Simulation summary

crystal & space group & system & functional & magnetization M [μB/atom] \\
\hline
L10 FeNi & P4/mmm & (110) slab, 8.7 Å film & r2SCAN & 1.77 \\